Task: estimate the GGA-PBEsol result for RbKPdBrCl3 (Pm).
Answer: average electron effective mass 0.96 m_e